DFT results

r2SCAN+rVV10 predicts that CdI in P-3m1, No. 164 has a net magnetic moment μ of 0.00 μ_B/atom. r2SCAN+D3 predicts that LaLuBr2F4 in R3m, No. 160 has a net magnetic moment μ of 0.00 μ_B/atom. DFT (r2SCAN) predicts that MgAl2SiO6 in R3 has a net magnetic moment μ of 0.00 μ_B/atom. DFT (r2SCAN) predicts that EuNiSi2 in Cmcm, No. 63 has a net magnetic moment μ of 0.00 μ_B/atom. DFT (r2SCAN) gives TiTa4C5 in I4/m, No. 87 a net magnetic moment μ of 0.00 μ_B/atom. r2SCAN+rVV10 gives SrCaPt in F-43m, No. 216 a net magnetic moment μ of 0.00 μ_B/atom. DFT (r2SCAN) predicts that Cs2WO4 in Pnma, No. 62 has a net magnetic moment μ of 0.00 μ_B/atom. DFT (r2SCAN) gives Y5Ni2Bi in I4/mcm a net magnetic moment μ of 0.00 μ_B/atom. DFT (r2SCAN) predicts that BaAg2ZrTe4 in I-42m, No. 121 has a net magnetic moment μ of 0.00 μ_B/atom. DFT (PBE) predicts that La2Pt2Cd in P4/mbm, No. 127 has a net magnetic moment μ of 0.00 μ_B/atom. DFT (PBE) gives Ba2Y4Rh11 in P-3m1, No. 164 a net magnetic moment μ of 0.00 μ_B/atom. r2SCAN+rVV10 predicts that SnS2 in P42/nmc, No. 137 has a net magnetic moment μ of 0.00 μ_B/atom. DFT (r2SCAN) gives Cs2BaW2O8 in C2/c, No. 15 a net magnetic moment μ of 0.00 μ_B/atom. DFT (r2SCAN) predicts that CsNaPd4Si4 in Amm2, No. 38 has a net magnetic moment μ of 0.00 μ_B/atom. DFT (r2SCAN) gives RbAu5 in P6/mmm, No. 191 a net magnetic moment μ of 0.00 μ_B/atom. DFT (r2SCAN) gives RbGaO in I-4m2 a net magnetic moment μ of 0.00 μ_B/atom.